Calculated properties

Within PBEsol ΔSCF on r²SCAN geometries, a H–La defect pair (Hᵢ–La_{Hf}) in monoclinic HfO₂ (charge 0, atom: O with 2 Hf at 1.98 to 2.10 Å and 1 La at 2.24 Å, 2.2 Å from the defect) (remark: such values missed their lab check) is found to have an O 1s core-level shift relative to the same site in the perfect crystal of -0.35 eV and an O 1s core-level binding energy shift relative to the average over O sites in the perfect crystal of -0.59 eV.